First-principles data

Formula; Space group; Case; Theory; Remark; Result
BiSnSbO₆; P3̄1c, no. 163; Mn_Sn center, in the growth that favours it most; r2SCAN with HSE06 band edges; further charges may be stable; "formation energy E_f of the defect with charge +1 for a Fermi level at the top of the valence band 0.45 eV; formation energy E_f of the defect with charge 0 for a Fermi level at the top of the valence band 0.04 eV"
GaAl₂P₃; Cc, no. 9; Va_Al center, site 4a at 0.5 0.08 0.5; r2SCAN with HSE06 band edges; further charges may be stable; "N_unpaired (q = +3) 0.00; N_unpaired (q = -1) 2; N_unpaired (q = -2) 1; N_unpaired (q = -3) 0.00"
B3 zinc oxide; -; Cl_O center, in the growth that favours it most; r2SCAN with HSE06 band edges; further charges may be stable; midgap formation energy -0.38 eV
In5GaS8; I-4; -; r2SCAN; -; "rms displacement of In along c at 298 K 0.152 Å; root mean square atomic displacement (In, ⊥ c, 298 K) 0.119 Å; rms displacement of Ga along c at 298 K 0.149 Å; root mean square atomic displacement (Ga, ⊥ c, 298 K) 0.108 Å; rms displacement of S along c at 298 K 0.137 Å; root mean square atomic displacement (S, ⊥ c, 298 K) 0.120 Å"
MoPt₂; Cmcm, no. 63; -; r2SCAN; -; "main component V_zz of the EFG tensor at Mo 1.64 ×10²¹ V/m²; η of the EFG at Mo 0.71; highest-frequency Mo NQR line 0.242 MHz"
copper bismuth oxide (Bi₂CuO₄); I4cm, no. 108; -; r2SCAN; -; "rms vibrational amplitude of bismuth along a single axis at T = 298 K 0.088 Å; rms vibrational amplitude of copper along a single axis at T = 298 K 0.084 Å; rms vibrational amplitude of oxygen along a single axis at T = 298 K 0.103 Å"
Ba₃AuSi₂; P2₁/c, no. 14; 197Au Mössbauer spectroscopy; r2SCAN; -; "Mössbauer quadrupole splitting of gold -5.37 mm/s; main component V_zz of the EFG tensor at Au -49.0 ×10²¹ V/m²; η of the EFG at Au 0.46"
ZrMnSi; P6̄2m, no. 189; -; r2SCAN; -; Weiss constant θ 684 K